First-principles data

harmonic transition-state theory on rev-vdW-DF2 gives CHNH(ads) → CH(ads) + NH(ads) on CoSi2(111) with Si termination (remark: this method missed its lab check on barriers) a log10 kf(200 °C) in s⁻¹ of -1.1, a log10 kf(300 °C) in s⁻¹ of 1.5, a log10 kf(400 °C) in s⁻¹ of 3.3 and a log10 of the reverse rate constant in s⁻¹ at 300 °C, per site at unit coverages of 9.3.
ωB97X-D3(BJ) predicts that gaseous ZnH(SH) (name: hydrido(sulfanyl)zinc) has a zero-point energy of 0.412 eV.
ωB97M-V without VV10//ωB97X-D3(BJ) predicts that gaseous GaF3(py) (name: trifluoro(pyridine)gallium) (remark: not checked against measurements) has an α_iso (static, electronic) of 12.9 Å³.
r2SCAN on r2SCAN+rVV10 geometries gives a surface Mo atom (bonded to 10 Mo, and to W of the adsorbate; level with the adsorbate-free surface's top heavy atom) beside the adsorbed product of the step WF5* → WF4* + F* (earlier: WF6 dissociates at its bond to F) on pristine Mo(110) (adsorption density 0.89 nm⁻²) (remark: the product may have lower forms) a ground-state partial charge on Mo from Bader analysis of 0.05 e and a q_Bader(Mo) with the core hole (hole charge included) of -0.44 e.